Simulation summary

According to r2SCAN+rVV10, barium cuprate (BaCuO₂) (#65) (+1.6% uniaxial deformation along [010]) has a volume of 15.2 Å³ per atom. According to optB88-vdW, TaWN₂ (#187) ((0001) biaxial strain, ε = -3.6%) has an average DOS within approximately ±0.2 eV of the Fermi level of 0.381 states/eV per atom, an average Fermi velocity of 5.964 10⁵ m/s, a strain-induced change in total energy of 64.85 meV/atom and an average in-plane stress (tensile positive) of -29.44 GPa. At the PBEsol level, ZnMn₂CrO₆ (#146) ((0001) biaxial strain, ε = -0.75%) shows a largest on-site spin moment of 3.116 μ_B, a strain-induced change in total energy of 1.147 meV/atom and an average in-plane stress (tensile positive) of -2.327 GPa. At the r²SCAN level, KAgHgS₂ (#12) ((010) biaxial strain, ε = +3%) shows a strain-induced change in total energy of 4.345 meV/atom and an average in-plane stress (tensile positive) of 0.841 GPa. At the HSE06 level, SrMnWO₆ (#149) shows a largest on-site spin moment of 2.763 μ_B. According to r2SCAN+rVV10, ZrMo₂SnSe₈ (#10) (at p = 2 GPa) has an average DOS within approximately ±0.4 eV of the Fermi level of 0.379 states/eV per atom. According to r²SCAN, wolframite-type gallium orthotantalate has a volume of 10.7 Å³ per atom. At the r2SCAN+rVV10 level, FeAgO₄ (#82) ((100) biaxial strain, ε = +0.8%) shows a magnetic moment per atom of 0.18 μB per atom.